DFT results

Co3Pd [Imm2] by SevenNet-l3i5 (machine-learned potential) => formation energy per atom 0.06 eV/atom
YGe2 [P6/mmm] by PET-OMat-S (machine-learned potential) => formation energy per atom -0.50 eV/atom
tetragonal Ga4AsPSb2 [P-4m2], 1/1 superlattice by PBE => formation energy per atom -0.22 eV/atom
PtNiSi2 [Pmc21] by PBE => formation energy per atom -0.59 eV/atom
InGaSTe, free-standing 2D crystal by PBE+D3(BJ) => formation energy per atom -0.37 eV/atom
trigonal TaVCN [P3m1] by LDA (remark: doubtful: it includes the strain energy of another functional's geometry) => formation energy per atom -0.99 eV/atom
InAlAsP [Pmm2] by PBEsol => formation energy per atom -0.34 eV/atom
tetragonal Be8Cu2MgCd [P-4m2], 2/2 superlattice by SevenNet-0 (machine-learned potential) => formation energy per atom 0.00 eV/atom
orthorhombic NbVW2Ge4Si4 [Pmmm], 1/1 superlattice by SCAN (remark: doubtful: it includes the strain energy of another functional's geometry) => formation energy per atom -0.19 eV/atom
monoclinic ZrHf2PdSi4 [Pm] by PBEsol => formation energy per atom -0.69 eV/atom
In3AsSb2 [P3m1] by r²SCAN (remark: doubtful: it includes the strain energy of another functional's geometry) => formation energy per atom -0.28 eV/atom
hexagonal ZrWN2 [P-6m2] by PBE => formation energy per atom -0.76 eV/atom